Calculated properties

Compound & Symmetry & System & Functional & Bader charge on P for defect charge state q = +2 [e] & Bader charge on P for defect charge state q = +1 [e] & Bader charge on P for defect charge state q = 0 [e] & Bader charge on P for defect charge state q = -1 [e] & Bader charge on P for defect charge state q = -2 [e] \\
\hline
indium aluminum arsenide (InAl3As4) & P-43m, cubic & phosphorus-for-aluminum substitution (P_Al), alloy with an ordered atomic arrangement & DFT-r2SCAN & -0.09 & 0.01 & 0.09 & -0.21 & -0.33 \\